Calculated properties

According to DFT (PBE), a sheet of As2Sb2Br5ClI6 has an E_mix (reference: AsSbCl3I3 and AsSbBr3I3 sheets of the same type) of 0.698 meV per atom.